Within r2SCAN meta-GGA, TaCr2/Si(001) is found to have a γ_int of 0.93 J/m2.
NbC/GaP(001) was studied in r2SCAN meta-GGA, where its γ_int equals 0.55 J/m2.
CoSi2/Cd2SeTe(110) was studied in r2SCAN meta-GGA, where its γ_int equals 1.52 J/m2.
Within r2SCAN meta-GGA, TiSi2/AlAs(001) is found to have a γ_int of 1.51 J/m2.
Within r2SCAN meta-GGA, ScSe/SiGe(001) is found to have a γ_int of 0.44 J/m2.
Within r2SCAN meta-GGA, ZrMo2 on Si(110) is found to have a γ_int of -0.15 J/m2.
Hf5Si3 on Si(110), with segregated Ga was studied in r2SCAN meta-GGA, where its γ_int equals 1.00 J/m2.
ZrSi on c-BN(110) was studied in r2SCAN meta-GGA, where its γ_int equals 3.18 J/m2.
TiGe2/GaP(001) was studied in r2SCAN meta-GGA, where its γ_int equals 0.89 J/m2.
Within r2SCAN meta-GGA, NbRh on β-Ga2O3(100) is found to have a γ_int of -0.14 J/m2.
Mg2Au/AlP(001) was studied in r2SCAN meta-GGA, where its γ_int equals 0.69 J/m2.
Zr5Si3/BeTe(110) was studied in r2SCAN meta-GGA, where its γ_int equals 0.12 J/m2.